Simulation summary

amorphous In-Ga-Zn-O (In:Ga:Zn = 2:3:1), O atom (bonded to 1 In and 2 Ga; 2.81 Å from the defect) at an O vacancy holding one H (charge +1; as H on metal; the missing O was bonded to 1 In, 2 Ga and 1 Zn; nearest metals Ga at 2.0 Å, Zn at 2.1 Å, In at 2.3 Å, Ga at 2.4 Å and Ga at 3.4 Å) by HSE06 on r²SCAN geometries (remark: such values missed their lab check; a learned potential made the glass; includes a lasting rearrangement of the glass) -> ¹⁷O NMR quadrupolar coupling parameter C_Q 5.97 MHz
amorphous Ga-Zn-O with Ga:Zn = 5:1, O atom (bonded to 3 Ga; 2.72 Å from the defect) at interstitial H (charge -1; as a hydroxyl; nearest metals Ga at 2.4 Å, Ga at 2.5 Å, Ga at 2.5 Å, Ga at 2.7 Å and Ga at 2.9 Å) by r²SCAN (remark: such values missed their lab check; a learned potential made the glass; metals trap two of the electrons; includes a lasting rearrangement of the glass) -> ¹⁷O NMR quadrupolar coupling parameter C_Q 5.58 MHz, η (EFG) 0.15
amorphous In-Ga-O with In:Ga = 1:5, O atom (bonded to 3 Ga; 3.37 Å from the defect) at interstitial H (charge +1; as a hydroxyl; nearest metals Ga at 2.3 Å, Ga at 2.5 Å, Ga at 2.5 Å, Ga at 2.7 Å and Ga at 3.2 Å) by LAK on r²SCAN geometries (remark: such values missed their lab check; a learned potential made the glass) -> ¹⁷O NMR quadrupolar coupling parameter C_Q 5.05 MHz